{"compound": "5-atom Co nucleus on low-cristobalite SiO2(101) carrying 4.9 Si-H surface species per nm²", "system": "lowest heaped or upright form", "method": "r²SCAN+rVV10", "remark": "may include a change of the surface itself; the heaped form may be barely stable, or a saddle", "minimum Co-Co interatomic distance in the cluster [Å]": 2.26, "minimum distance to surface H atoms [Å]": 1.58, "cluster charge by Bader (QTAIM) partitioning [e]": 0.35, "net spin magnetization of the cluster by Hirshfeld partitioning [Bohr magnetons]": 7.5, "E_adh (vs. isolated cluster at its as-adsorbed geometry, positive if bound) [eV]": 1.16}
{"compound": "adsorbed Co 2-mer on clean rutile-type TiO2(110)", "system": "lowest flat-lying form", "method": "r²SCAN+rVV10", "remark": "an atom lies within the surface; the lowest form lies wholly beneath the top layer; depends on the slab's thickness", "minimum Co-Co interatomic distance in the cluster [Å]": 3.05, "minimum distance to surface O atoms [Å]": 1.98, "cluster charge by Bader (QTAIM) partitioning [e]": 1.95, "net spin magnetization of the cluster by Hirshfeld partitioning [Bohr magnetons]": 3.8, "E_adh (vs. isolated cluster at its as-adsorbed geometry, positive if bound) [eV]": 5.44}